Computed values

alpha-vanadium pentoxide, +1.5% shear strain between [010] and [100] | r2SCAN+D3(BJ)-ATM | strain energy 0.404 meV/atom | shearing stress 0.691 GPa